Computed values

- Al₂FeZr₆ (space group P6̄2m): r²SCAN bulk modulus 101 GPa
- BaHf(PO4)2 (space group C2/m): r²SCAN+rVV10 bulk modulus 64 GPa
- Ge₂OsSi₂₁O₄₈ (space group P1): r²SCAN bulk modulus 40 GPa
- BaSnTeO6 (space group P312): r²SCAN bulk modulus 94 GPa
- CuGeAsTe (space group Pmn2₁): r²SCAN bulk modulus 63 GPa
- AlZr₂Ge (space group Amm2): r²SCAN bulk modulus 125 GPa
- SnRb₂As₂ (space group Ibam): r²SCAN+rVV10 bulk modulus 21 GPa
- Ca₄N₂S (space group Cmcm): r²SCAN bulk modulus 71 GPa
- V₂MnSrNa₂O₈ (space group P2₁/c): r²SCAN+U bulk modulus 72 GPa
- AgCaGe (space group P6̄2m): r²SCAN bulk modulus 63 GPa
- Lu₃Sm (space group P6₃/mmc): r²SCAN bulk modulus 44 GPa
- TlAg₃Mg₄ (space group P4/mmm): r²SCAN bulk modulus 57 GPa
- Zn₂Pd₃Mg₃ (space group R3m): r²SCAN+rVV10 bulk modulus 105 GPa
- BiZr₂Sc (space group Cmcm): GGA-PBEsol bulk modulus 83 GPa
- Zn2Mo3O8 (space group P63mc): r²SCAN bulk modulus 192 GPa
- FeMn₅ (space group C2/m): r²SCAN bulk modulus 88 GPa